{"formula": "SiO2(101) (α-cristobalite, 4.9 single silanols/nm²)", "case": "band of the Si-O stretch of O bonded to Hf and Si (mixed with the Hf-O stretch of O bonded to Hf and Si; one mode per cell) at the reacting site before the step O-HfCl3* + HCOOH → O-HfCl2(O2CH)* + HCl (earlier: HfCl4 binds at O-H and loses Cl as HCl), cell area 1.6 nm²", "xc": "rev-vdW-DF2", "mean length of the stretching bonds [Å]": 1.631}
{"formula": "SiF4-adsorbed hydroxylated m-HfO2 (001) surface, 7.6 bridging OH groups/nm²", "case": "undissociated, 0.95 molecules/nm²", "xc": "RPBE-D3//r2SCAN+rVV10", "remark": "not checked against measurements", "adsorption energy (negative if bound) [eV]": -0.85}
{"formula": "anatase-phase TiO2 (space group I41/amd) with 1.56% of the O atoms replaced by F (9.1×10²⁰ cm⁻³)", "case": "neutral dopants arranged periodically, fixed undoped r2SCAN cell, without spin-orbit interaction", "xc": "TASK on r2SCAN geometries", "remark": "the same calculation in HSE06 missed its lab check", "calculated change in the band gap on doping (between the host-like band edges) [eV]": 0.089}
{"formula": "orthorhombic TiSi2", "sg": "Fddd, no. 70", "case": "vacancy-mediated Sb diffusion, Si-site substitutional–vacancy pair, vacancy also on the Si site, a shortest and c longest axis", "xc": "PBEsol on r2SCAN geometries", "remark": "not checked against measurements; activation energies built on it missed their lab check", "migration barrier (within the (001) plane) [eV]": 1.05, "upper bound on the migration barrier (in all three dimensions) [eV]": 1.12, "top of the highest hop in which the guest moves (above the lowest guest-vacancy pair) [eV]": 0.84}
{"formula": "bare Pt(111) slab", "case": "surface Pt atom (bonded to 9 Pt, and to Ti of the adsorbate; 0.1 Å above the adsorbate-free surface's top heavy atom) beside the adsorbed product of the step TiCl4 → TiCl3* + Cl*, adsorbate coverage of 0.94 per nm²", "xc": "r2SCAN on r2SCAN+rVV10 geometries", "remark": "the program warned about the relaxation's electronic state; the product may have lower forms", "Bader charge of Pt (ground state) [e]": -0.30, "Bader charge of Pt (with the core hole, counting its charge) [e]": -0.23}
{"formula": "gallium zinc oxide (amorphous, 2 Ga per 1 Zn)", "case": "Ga atom (bonded to 4 O; 2.62 Å from the defect) at interstitial H (charge +1; as a hydroxyl; nearest metals Ga at 2.4 Å, Ga at 2.6 Å, Zn at 2.6 Å, Ga at 2.6 Å and Zn at 3.2 Å)", "xc": "DFT (r2SCAN)", "remark": "such values missed their lab check; a learned potential made the glass", "quadrupole coupling C_Q of ⁷¹Ga [MHz]": 25.3, "field-gradient asymmetry η": 0.64}
{"formula": "isolated slab of 6 cation layers cut parallel to the (100) plane of β-Ga2O3 (space group C2/m)", "case": "indices on the 12.2×3.0×5.8 Å cell, (2×1) cell, no passivation, 1 substitutional In on Ga per 35 Å² supercell, dopants at mid-slab", "xc": "one-shot HSE06 on r2SCAN+rVV10 orbitals and geometries", "remark": "not checked against measurements; the k-mesh can miss a band edge", "ionisation energy (face with the higher vacuum level) [eV]": 8.19, "ionisation energy (face with the lower vacuum level) [eV]": 8.04, "electron affinity (face with the higher vacuum level) [eV]": 4.26, "electron affinity (face with the lower vacuum level) [eV]": 4.12, "calculated band gap (counting any surface states) [eV]": 3.92}
{"formula": "[TaO(C6H4O2)(OH)3]²⁻(aq)", "case": "octahedral, singlet, ligand bound by 2 phenolic O; ligand, in any protonation state: catecholate", "xc": "B3LYP-D4/C-PCM with no outer waters", "shortest bond length from Ta to the ligand's phenolic O [Å]": 2.079, "longest bond length from Ta to the ligand's phenolic O [Å]": 2.214, "bond length from Ta to oxo [Å]": 1.803, "shortest bond length from Ta to hydroxide [Å]": 2.008, "longest bond length from Ta to hydroxide [Å]": 2.042}
{"formula": "monoclinic ZrO2", "case": "Cl-Si pair (ClO–SiZr), charge 0, spin 1/2, on the O site with 3 Zr at a mean 2.09 Å, about C1 symmetry, nucleus: Zr with 6 O at 2.11 to 2.30 Å and 1 Cl at 2.54 Å, with the most spin", "xc": "PBEsol on HSE06 geometries", "remark": "hardly checked against measurements for such a metal; this charge is never the stable one; the orbital term is left out, and may be large; the isotropic part lacks core polarization", "axial ⁹¹Zr hyperfine coupling b (A∥ = a + 2b) [MHz]": -8.93}
{"formula": "c-In2O3", "case": "Co atom occupying an In lattice site (CoIn), In site with S6 point symmetry, q = +1, N_unpaired = 1", "xc": "hybrid DFT (HSE06)", "on-site force constant of Co (softest direction) [eV/Å²]": 20.1, "on-site force constant of Co (intermediate direction) [eV/Å²]": 26.9, "on-site force constant of Co (stiffest direction) [eV/Å²]": 26.9}
{"formula": "clean (10-10) surface of GaN", "case": "reaction WF6 → WF5* + F* (dissociative adsorption), 0.99 nm² surface cell", "xc": "RPBE//r2SCAN+rVV10", "remark": "not checked against measurements", "adsorption energy before reaction (negative if bound) [eV]": -0.74, "reaction energy (from the separated reactants to the product) [eV]": -0.93}
{"formula": "bare Ni(111)", "case": "ordered monolayer of C6H6O (R-OH → RO* + ½ H2, R = phenyl), 3.85 molecules per nm², 2 per cell", "xc": "optB88-vdW on rev-vdW-DF2 geometries", "remark": "not checked against measurements; uncertain by about 0.2 μB; a ring has leant over, and binds through its carbons", "change in the ferromagnetic slab's spin moment on coating [μB per molecule]": -0.6}
{"formula": "Si", "case": "substitutional Mn dopant (MnSi), charge state +1, 2 unpaired electrons, free-carrier scattering neglected, defect concentration 1 × 10²⁰ cm⁻³", "xc": "HSE06 (partly with r2SCAN force constants) + T-matrix and Boltzmann transport", "remark": "the same calculation in r2SCAN missed its lab check on dopants that give free carriers; leaves out scattering by the defect's spin or reorientation; from a small supercell, whose images affect the defect strongly", "mean phonon-defect scattering rate from the mass change alone (1 THz) [ns⁻¹]": 0.025, "mean phonon-defect scattering rate from the mass change alone (1.5 THz) [ns⁻¹]": 0.14, "mean phonon-defect scattering rate from the mass change alone (2 THz) [ns⁻¹]": 0.56, "mean phonon-defect scattering rate from the mass change alone (3 THz) [ns⁻¹]": 7.3, "mean phonon-defect scattering rate from the mass change alone (4 THz) [ns⁻¹]": 39, "mean phonon-defect scattering rate from the mass change alone (6 THz) [ns⁻¹]": 23}
{"formula": "a-In–Ga–Zn–O with cation ratio In:Ga:Zn = 2:1:3", "case": "O atom (neighbours Zn at 2.01 Å (which has 4 O), Zn at 2.04 Å (5 O), In at 2.12 Å (5 O), In at 2.15 Å (5 O); 2.12 Å from the defect) at an O vacancy (charge +2; the missing O was bonded to 1 In, 1 Ga and 2 Zn; nearest metals Zn at 1.8 Å, In at 2.1 Å, Zn at 2.5 Å, Ga at 2.7 Å and Zn at 3.1 Å), 1 eV smearing, energy calibration from the experimental ZnO peak position", "xc": "r2SCAN with half a core hole", "remark": "such values missed their lab check; a learned potential made the glass; includes a lasting rearrangement of the glass", "peak energy of the O K-edge absorption (5th of 5 peaks) [eV]": 545.4}
{"formula": "bare MgO(100) slab", "case": "one impact of a neutral 50 eV Ar atom, θ = 0°, impact point 0.1 Å from the topmost atom, O, trajectory 0.09 Å from top-level O and 0.10 Å from Mg lying 2.1 Å beneath the top, T = 0 K, at the instant of maximum force on the projectile", "xc": "r2SCAN molecular dynamics", "remark": "one trajectory, not a mean", "force on the projectile [eV/Å]": 33.9, "distance from the projectile to the nearest O atom [Å]": 1.36, "depth of the projectile (below the host's highest atom, negative above it) [Å]": -0.94, "kinetic energy of the projectile [eV]": 22.73}
{"formula": "Si₂Ge≡Si• centre near the interface of SiO2 on Si0.5Ge0.5(001) pseudomorphically strained to Si", "case": "0.8 Å into the Si0.5Ge0.5 from interface 2, total charge 0, reaction: Si• + NH3 → Si-NH2 + H", "xc": "hybrid DFT (HSE06)", "remark": "one path at one site in one model; the bonds that change differ from those named; the released atom ends up bonded, not free; not checked against measurements", "forward barrier [eV]": 1.74, "reverse barrier [eV]": 0.90, "reaction energy (final less initial state) [eV]": 0.84}
{"formula": "(110) facet of MgF2", "case": "ligand transfer F* + SiCl4 → Cl* + SiFCl3, which hands Cl to a top Mg atom (originally bonded to 5 F), 1.58 nm² surface cell", "xc": "ωB97M-V//r2SCAN+rVV10", "remark": "not checked against measurements", "adsorption energy before reaction (negative if bound) [eV]": -0.71, "reaction energy (from the separated reactants to the adsorbed products, before desorption) [eV]": -0.42}
{"formula": "cubic Sc2O3", "sg": "Ia-3", "case": "Ni on Sc's site, on the 8a site with 6 O neighbours at a mean 2.12 Å", "xc": "hybrid DFT (HSE06)", "remark": "less sure for a partly filled d or f shell; a charge may not be stable; the carriers may be the host's own; the host's gap may be too narrow; this method missed its lab check", "transition level above valence band (+3/+1) [eV]": 0.19, "transition level below conduction band (+3/+1) [eV]": 5.52}
{"formula": "SiCl3I(ads) on the mixed Ni–Si termination of NiSi(010) (unit cell edges b < a < c)", "xc": "rev-vdW-DF2", "remark": "this method missed its lab check on binding energies", "harmonic free energy of adsorption at 10 Pa (200 °C) [eV]": 0.65, "harmonic free energy of adsorption at 10 Pa (300 °C) [eV]": 0.90, "harmonic free energy of adsorption at 10 Pa (400 °C) [eV]": 1.15}
{"formula": "a-In–Ga–Zn–O with cation ratio In:Ga:Zn = 1:2:1", "case": "O atom (bonded to 2 Ga and 1 Zn at 1.83 to 2.02 Å), melt-quench model no. 6, without defects", "xc": "LAK on r2SCAN geometries", "remark": "such values missed their lab check; a learned potential made the glass", "quadrupole coupling C_Q of ¹⁷O [MHz]": 4.91}
{"formula": "Ti2AlN", "sg": "P63/mmc", "case": "In migration by the vacancy mechanism, on Al's site, paired with a vacancy of Al", "xc": "DFT (r2SCAN)", "remark": "this method missed its lab check; diffusion in real samples may be far faster", "activation energy of diffusion with equilibrium vacancies (against bulk Al) [eV]": 3.88}
{"formula": "bare Ir(111)", "case": "reaction Ru(EtCp)2 → C14H17Ru* + H* (dissociative adsorption), 1.02 nm² cell", "xc": "rev-vdW-DF2//r2SCAN+rVV10", "remark": "not checked against measurements", "adsorption energy before reaction (negative if bound) [eV]": -1.03}
{"formula": "a-In–Ga–Zn–O with cation ratio In:Ga:Zn = 3:2:1", "case": "O atom (bonded to 2 In and 2 Ga; to 1 In and 2 Ga without the defect; 2.63 Å from the defect) at interstitial H (charge -1; as H on metal; nearest metals Ga at 1.6 Å, In at 2.3 Å, Zn at 2.7 Å, In at 2.8 Å and In at 3.3 Å)", "xc": "DFT (r2SCAN)", "remark": "such values missed their lab check; a learned potential made the glass; usually not the lowest form at this charge", "quadrupole coupling C_Q of ¹⁷O [MHz]": -3.47, "field-gradient asymmetry η": 0.67}
{"formula": "HfZrO4", "sg": "Pc", "case": "F on O's site next to Si on Hf's site, polar orthorhombic phase, Hf and Zr in alternate (001) planes, charge 0, spin 1/2, on the O site with 2 Hf and 1 Zr at a mean 2.11 Å, about C1 symmetry, nucleus: F with 1 Hf at 2.07 Å and 1 Zr at 2.19 Å, part of the defect, 2.64 Å from the atom with the most spin", "xc": "r2SCAN on HSE06 geometries", "remark": "this charge is never the stable one", "net spin on the atom (in its Voronoi cell) [electrons]": 0.038}
{"formula": "rearranged hexagonal La2O3(0001) surface, hydroxylated with OH groups, with 10.0 Br/nm² substituted one-for-one for OH", "case": "1.20 nm² surface cell", "xc": "HSE06//r2SCAN+rVV10", "remark": "a rebuilt layer, which a real surface needn't reach", "shift of the vacuum level from the unmodified surface (against the potential deep in the slab) [eV]": 2.72}
{"formula": "gaseous Ta(NEt)Br3", "case": "name: tribromo(ethylimido)tantalum", "xc": "binary-encounter-Bethe (BEB) theory on G0W0 levels//ωB97X-D3(BJ)", "remark": "not checked against measurements", "peak total electron-impact ionization cross section [Å²]": 25.2, "electron energy at the peak of the ionization cross section [eV]": 66}
{"formula": "zinc-blende SiGe", "sg": "F-43m", "case": "Fe on Si's site, an ordered alloy, charge -1, spin 5/2, about Td symmetry, nucleus: Si with 4 Ge at 2.39 to 2.40 Å, 3.93 Å from the atom with the most spin, mean of 12 alike", "xc": "PBEsol on HSE06 geometries", "remark": "the ground state is unsure; the isotropic part lacks core polarization", "isotropic ²⁹Si hyperfine coupling a [MHz]": -5.27, "axial ²⁹Si hyperfine coupling b (A∥ = a + 2b) [MHz]": -0.85}
{"formula": "gas-phase dissociation ScH(OiPr)2⁻ → Sc(OiPr)2⁻ + H", "xc": "ωB97M-V//ωB97X-D3(BJ)", "remark": "not checked against measurements", "dissociation energy at 0 K [eV]": 2.78}
{"formula": "reaction Ni(CO)4* → Ni(CO)3* + CO* on Ni-terminated δ-Ni2Si(100) (axes b < a < c) precovered with 7.6 H per nm²", "case": "surface cell area 1.05 nm²", "xc": "r2SCAN+rVV10//rev-vdW-DF2", "remark": "the same calculation in rev-vdW-DF2 missed its lab check on clean surfaces' barriers; the barrier may be too high, as the path starts above the reactants' lowest state; the layer rearranges into a higher form than its reference, and a lower one may exist", "energy of the transition state relative to the gas-phase reactant [eV]": -1.59}
{"formula": "(0001)-oriented AlN with three-quarters of a monolayer of fluorine atoms, referenced to the topmost aluminum layer", "case": "Cl atom (bonded to Zr; one of 2 alike) of intact adsorbed ZrCl4, adsorbate coverage of 1.00 per nm²", "xc": "HSE06 ΔSCF on r2SCAN+rVV10 geometries", "remark": "not checked against measurements; the slab has an unscreened polarization field; a bond of the surface opens", "core-level Cl 2p3/2 binding-energy shift (relative to Cl bonded to Zr in gaseous ZrCl4) [eV]": -1.13}
{"formula": "an O vacancy near the interface of Al2O3 on Si(001)", "case": "5.3 Å into the amorphous Al2O3 from interface 2, the lower (001) face of Si against Al2O3, at a site bonded to 3 Al", "xc": "DFT (r2SCAN)", "remark": "one site in one model; includes a wider rearrangement of the stack; not converged with the cell's size; a lower structure may be missing; the same calculation in HSE06 missed its lab check", "transition level above valence band of Si (+2/0) [eV]": 0.57}
{"formula": "one Ti adatom at the triangular-microfaceted B step of the Pd(111) surface", "xc": "RPBE", "remark": "the adatom is metastable, as it's lower once it enters or rearranges the surface; the slab's magnetism may be an artefact", "energy at the step's foot relative to the terrace [eV]": -0.926}